Simulation summary

We ran transition-state theory on HSE06-D3(BJ)//r2SCAN+rVV10 with a ωB97M-V cluster correction on the reaction O-H* + O-Ge(OH)3* → (O)2Ge(OH)2* + H2O (condensation; following O-H* + GeCl4 → O-GeCl3* + HCl and then O-GeCl3* + H2O → O-GeCl2(OH)* + HCl and then O-GeCl2(OH)* + H2O → O-GeCl(OH)2* + HCl and then O-GeCl(OH)2* + H2O → O-Ge(OH)3* + HCl; the grafted Ge is bonded to one O of the surface) on a-SiO2 slab with a surface OH concentration of 4.1 per nm² (1.45 nm² cell) (remark: not checked against measurements; one patch of a glass that a learned potential made) and found that its base-10 logarithm of the rate constant in s⁻¹ for crossing the activation barrier at 100 °C is 3.1, its base-10 logarithm of the rate constant in s⁻¹ for crossing the activation barrier at 200 °C is 4.9, its base-10 logarithm of the rate constant in s⁻¹ for crossing the activation barrier at 300 °C is 6.1 and its base-10 logarithm of the rate constant in s⁻¹ for crossing the activation barrier at 400 °C is 6.9.